Simulation summary

We ran PBEsol on PbCaSn2O6 in P4/mmm and found that its density is 7.248 g/cm^3, its average nearest-neighbor distance is 2.190 Å, its length of lattice vector a is 5.731 Å, its c-axis lattice parameter is 4.050 Å and its average of the 6 shortest interatomic distances from the Sn site is 2.026 Å.